First-principles data

According to HSE06 ΔSCF on r²SCAN+rVV10 geometries, an O atom (in Cl2HMoO2; bonded to Mo, and to Si of the surface) of reacted MoO2Cl2 (turned into Cl2HMoO2 (with H from the slab, on Si)) on H-capped Si(110) with H bonded 1:1 to the top-layer Si atoms (coverage 0.80 per nm²) (remark: its lab check passed, but had no case like this; other products may be lower; less sure, as electrons probably drifted into a level that the hole pulls down) has an O 1s core-electron binding energy (CEBE) from the adsorbate-free substrate's vacuum level on a scale anchored to one measured line of 536.11 eV.